compound; symmetry; functional; Im ε_inter at ħω = 3 eV; Im ε_inter at ħω = 5 eV
monoclinic Mg3InGa3; C2/m, #12; r2SCAN; 14; 2.6